## NaMg4CuAg4 in P4/m
r2SCAN meta-GGA results
mass density: 5.60 g cm⁻³
cohesive energy: 2.44 eV/atom
DOS at the Fermi level: 0.294 per eV per atom

## lithium metaborate (LiBO2) in Cmc2_1, No. 36
r2SCAN meta-GGA results
mass density: 2.24 g cm⁻³
cohesive energy: 5.85 eV/atom
experiment: LiBO2 (P21/c): density 2.18 g/cm³

## CaLu2SnO6 in P-1, No. 2
DFT (PBE) results
mass density: 7.07 g cm⁻³
decomposition energy ΔE_d (compound minus competing phases): 1 meV/atom
cohesive energy: 6.10 eV/atom

## LaRu4P12 in Im-3
DFT (PBE) results
mass density: 5.70 g cm⁻³
decomposition energy ΔE_d (compound minus competing phases): -23 meV/atom
cohesive energy: 5.01 eV/atom
DOS at the Fermi level: 0.28 per eV per atom

## PbMnO2 in Pnma, No. 62
r²SCAN+U results
mass density: 6.99 g cm⁻³
decomposition energy ΔE_d (compound minus competing phases): 91 meV/atom

## Ni5MnO6 in P-3m1, No. 164
r²SCAN+U results
mass density: 6.53 g cm⁻³
decomposition energy ΔE_d (compound minus competing phases): 7 meV/atom

## potassium hexaiodorhenate (K2ReI6) in P4/mnc, No. 128
r²SCAN+rVV10 results
mass density: 4.95 g cm⁻³
decomposition energy ΔE_d (compound minus competing phases): 7 meV/atom
cohesive energy: 2.85 eV/atom

## AgMnCl3 in C2/m, No. 12
r²SCAN+U+rVV10 results
mass density: 3.99 g cm⁻³
decomposition energy ΔE_d (compound minus competing phases): 37 meV/atom

## B3O4F in Ama2, No. 40
r2SCAN meta-GGA results
mass density: 3.20 g cm⁻³
decomposition energy ΔE_d (compound minus competing phases): 54 meV/atom
cohesive energy: 6.42 eV/atom

## Y2HfWO8 in C2, No. 5
r2SCAN meta-GGA results
mass density: 7.48 g cm⁻³
decomposition energy ΔE_d (compound minus competing phases): 29 meV/atom
cohesive energy: 7.19 eV/atom

## Ti2H3 in P-4m2, No. 115
DFT (PBE) results
mass density: 3.91 g cm⁻³
decomposition energy ΔE_d (compound minus competing phases): 10 meV/atom
cohesive energy: 3.91 eV/atom
DOS at the Fermi level: 0.42 per eV per atom

## ThCl2F2 in I4_1/amd, No. 141
r2SCAN meta-GGA results
mass density: 5.15 g cm⁻³
decomposition energy ΔE_d (compound minus competing phases): 11 meV/atom
cohesive energy: 5.53 eV/atom

## LuZrAs in P4/nmm, No. 129
DFT (PBE) results
mass density: 8.78 g cm⁻³
cohesive energy: 5.37 eV/atom
DOS at the Fermi level: 0.95 per eV per atom

## rock-salt InN in Fm-3m
r2SCAN meta-GGA results
mass density: 8.48 g cm⁻³
decomposition energy ΔE_d (compound minus competing phases): 169 meV/atom
cohesive energy: 3.52 eV/atom
experiment: InN (P63mc): cohesive energy 3.86 eV per atom (heats of formation); InN (wurtzite, P63mc): density 6.78 g/cm³

## tetradymite-type Sb2Te2Se in R-3m
DFT (PBE) results
mass density: 5.82 g cm⁻³
decomposition energy ΔE_d (compound minus competing phases): -11 meV/atom
cohesive energy: 2.76 eV/atom

## Fe(OH)Cl2·H2O in P-1, No. 2
r²SCAN+rVV10 results
mass density: 2.51 g cm⁻³
decomposition energy ΔE_d (compound minus competing phases): 15 meV/atom
cohesive energy: 3.69 eV/atom

## Cu2MnSn in Fm-3m, No. 225
r2SCAN meta-GGA results
mass density: 8.38 g cm⁻³
decomposition energy ΔE_d (compound minus competing phases): 71 meV/atom
cohesive energy: 3.56 eV/atom
DOS at the Fermi level: 0.25 per eV per atom

## Tl3AsO4 in I-43m
r2SCAN meta-GGA results
mass density: 8.02 g cm⁻³
decomposition energy ΔE_d (compound minus competing phases): 130 meV/atom
cohesive energy: 3.62 eV/atom

## La4Co2O9 in C2, No. 5
r²SCAN+U results
mass density: 6.91 g cm⁻³
decomposition energy ΔE_d (compound minus competing phases): 73 meV/atom

## SrFeO2F in P4/mmm, No. 123
r²SCAN+U results
mass density: 5.23 g cm⁻³

## Be3P2 in P42/nmc
r²SCAN+rVV10 results
mass density: 2.25 g cm⁻³
cohesive energy: 4.08 eV/atom
experiment: Be3P2 (cubic, anti-Mn2O3 type, Ia-3): density 2.25 g/cm³ (298 K)

## La3Mg4Cu2 in P-62m, No. 189
DFT (PBE) results
mass density: 4.59 g cm⁻³
cohesive energy: 2.98 eV/atom
DOS at the Fermi level: 1.04 per eV per atom

## Li3AgC4 in R32, No. 155
r2SCAN meta-GGA results
mass density: 2.77 g cm⁻³
decomposition energy ΔE_d (compound minus competing phases): 319 meV/atom
cohesive energy: 4.53 eV/atom

## NbNBr in R-3m, No. 166
r²SCAN+rVV10 results
mass density: 5.93 g cm⁻³
cohesive energy: 5.53 eV/atom
DOS at the Fermi level: 0.278 per eV per atom

## TlLuF4 in Pmc2_1, No. 26
optB86b-vdW results
mass density: 8.09 g cm⁻³
decomposition energy ΔE_d (compound minus competing phases): 60 meV/atom

## (SBrF2)(AsF6) in P2_1, No. 4
r²SCAN+D4 results
mass density: 3.29 g cm⁻³
decomposition energy ΔE_d (compound minus competing phases): 17 meV/atom

## V3Mn2Ge3O in P63/mcm
r2SCAN meta-GGA results
mass density: 7.15 g cm⁻³
decomposition energy ΔE_d (compound minus competing phases): 93 meV/atom
cohesive energy: 4.52 eV/atom

## PbFe2V2O8F2 in C2/m, No. 12
r²SCAN+U results
mass density: 4.87 g cm⁻³
decomposition energy ΔE_d (compound minus competing phases): 19 meV/atom

## CaGe in Cmcm
r2SCAN meta-GGA results
mass density: 3.80 g cm⁻³
decomposition energy ΔE_d (compound minus competing phases): -55 meV/atom
cohesive energy: 3.74 eV/atom
DOS at the Fermi level: 0.34 per eV per atom

## CsGa3As2Se2 in I-4m2, No. 119
r²SCAN+rVV10 results
mass density: 5.21 g cm⁻³
cohesive energy: 3.44 eV/atom

## magnesium selenide (MgSe) in Cm, No. 8, NSP calculation
r²SCAN+rVV10 results
mass density: 3.54 g cm⁻³
cohesive energy: 3.64 eV/atom
experiment: MgSe (phase not stated): cohesive energy 662 kJ/mol (heats of formation); MgSe (rock salt, Fm-3m): density 4.2 g/cm³

## Li2O2·2H2O in Immm
r2SCAN meta-GGA results
mass density: 1.35 g cm⁻³
decomposition energy ΔE_d (compound minus competing phases): 113 meV/atom
cohesive energy: 3.59 eV/atom